Calculated properties

When LiTaO₂ (P6₃/mmc) is calculated with r²SCAN with the gap of HSE06, with independent particles, the extinction coefficient κ of the film at a wavelength of 365 nm is 0.58 and the Re(ñ) of the film at 365 nm is 3.14.
We ran r²SCAN, with independent particles on Sc3ZrO (Cm) and found that its extinction coefficient κ of the film at a wavelength of 365 nm is 2.11 and its Re(ñ) of the film at 365 nm is 1.76.
We ran r²SCAN, with independent particles on Ti3Fe5P4 (Pm) and found that its extinction coefficient κ of the film at a wavelength of 365 nm is 2.42 and its Re(ñ) of the film at 365 nm is 2.52.
When HfZr2Ir3 (Cmcm) is calculated with r²SCAN, with independent particles, the extinction coefficient κ of the film at a wavelength of 365 nm is 2.46 and the Re(ñ) of the film at 365 nm is 3.04.
We ran r²SCAN+rVV10, with independent particles on Pd₇Au₅ (C2/m) and found that its extinction coefficient κ of the film at a wavelength of 365 nm is 2.59 and its Re(ñ) of the film at 365 nm is 1.74.
We ran r²SCAN, with independent particles on Ta₃Cr₈Al (P3m1) and found that its extinction coefficient κ of the film at a wavelength of 365 nm is 3.57 and its Re(ñ) of the film at 365 nm is 2.95.
When FeCo₅Al₄ (P4/mmm) is calculated with r²SCAN, with independent particles, the extinction coefficient κ of the film at a wavelength of 365 nm is 2.24 and the Re(ñ) of the film at 365 nm is 2.08.